{"formula": "monoclinic Y3Zn2Si4 (010) surface", "sg": "C2/m, monoclinic", "case": "d_slab = 8.1 Å", "xc": "HSE06 hybrid DFT", "remark": "doubtful: it includes the strain energy of another functional's geometry", "γ_surf [J m⁻²]": 1.26}
{"formula": "tetragonal SrMg2PtGa (100) surface", "sg": "I4mm, tetragonal", "case": "d_slab = 4.4 Å", "xc": "MVS", "work function [eV]": 2.67}
{"formula": "Ti2TlC", "sg": "P63/mmc", "case": "B substituting for C, 1 in 8", "xc": "HSE06 hybrid DFT", "remark": "doubtful: it includes the strain energy of another functional's geometry", "substitutional energy [eV]": 1.19}
{"formula": "Ti2V2GaS8", "sg": "Imm2", "case": "Sn substituting for Ti, 1 in 4", "xc": "HSEsol", "remark": "doubtful: the run may have ended in a false, metastable or unconverged electronic or spin state", "net magnetic moment of the simulation cell (spin only) [Bohr magnetons]": 6, "maximum spin magnetic moment on a single atom [Bohr magnetons]": 1.898}